- RbLaSe2 (R-3m, No. 166), (11-20) face, 17.6 Å thick film: r²SCAN+D3(BJ) calculated bandgap energy 2.3 eV
- HfMoZr4N6 (Pm): DFT-r2SCAN calculated bandgap energy 0.0 eV
- InGaSSe (P3m1): rVV10 calculated bandgap energy 0.2 eV
- Ag2Cu4BiAsSe8 (Amm2): DFT-PBEsol calculated bandgap energy 0.0 eV